DFT results

methylated amorphous SiO2 as a model for SiOCH, with 2.8 Si–CH3 nm⁻² and 1.4 OH nm⁻², reaction O-H* + Si(OH)(OtBu)3 → O-Si(OH)(OtBu)2* + tBuOH (Si(OH)(OtBu)3 = tris(tert-butoxy)(hydroxy)silane), 1.45 nm² supercell, gas pressure 10 Pa by transition-state theory on optB88-vdW//r2SCAN+rVV10 (remark: r2SCAN+rVV10 missed its lab check on sticking probabilities; one patch of a glass that a learned potential made; the slab may have a lower form) => k_B T² d ln k/dT for the reaction from the adsorbed state at 250 °C 1.08 eV, log10 of the rate constant from the adsorbed state in s⁻¹ at 250 °C 1.4, log10 of the reverse rate constant in s⁻¹ at 250 °C 1.1, lg of the reactive collision probability at the surface at 250 °C -6.4
amorphous InGaZnO4 cooled from the melt at 3 K/ps, Ga atom (neighbours O at 1.87, 1.89, 1.93 and 2.01 Å; H at 1.71 Å; nearest metal Zn at 2.75 Å; 1.71 Å from the defect) at an O vacancy holding one H (charge +1; as H on metal; the missing O was bonded to 1 In, 1 Ga and 2 Zn; nearest metals Zn at 1.7 Å, Zn at 1.8 Å, Ga at 2.1 Å, In at 3.0 Å and Zn at 3.2 Å) by HSE06 ΔSCF on r2SCAN geometries (remark: not checked against measurements; a learned potential made the glass; includes a lasting rearrangement of the glass; without the cell's charged background, about 0.2 eV higher per unit of positive charge) => Ga 2p chemical shift in binding energy, referenced to the average of all Ga sites in the defect-free film 0.21 eV